| Compound | Space group | System | Method | Heat of solution of Ta [eV] | Heat of solution of Ta at saturation [eV] | Change of volume by one atom of Ta [Å³] |
|---|---|---|---|---|---|---|
| V6Fe7 | R-3m | dilute Ta dopant | r²SCAN | -0.43 | -0.14 | 2.9 |
| Hf4ZrN5 | I4/m | dilute Ta solute | r²SCAN | -0.42 | 0.54 | -3.1 |
| Ti4MoC4 | I4/m | dilute Ta dopant | r²SCAN | -1.18 | 0.10 | 1.4 |
| FeCo4Ga | C2/m | dilute Ta dopant | r²SCAN | -0.13 | 0.83 | 5.0 |
| AlB2-type NbB2 | P6/mmm | dilute Ta solute | r²SCAN | -1.20 | 0.19 | -0.4 |
| ordered Hf0.75Ti0.25N | R-3m | dilute Ta dopant | r²SCAN | -0.52 | 0.44 | 1.8 |
| Nb3B4 | Immm | dilute Ta solute | r²SCAN | -1.23 | -0.01 | -0.3 |
| Al2Ti5N3 | R-3m | dilute Ta dopant | r²SCAN | 0.00 | 0.36 | 0.7 |
| Ti3B4 | Immm | dilute Ta dopant | r²SCAN | -0.36 | -0.06 | 1.3 |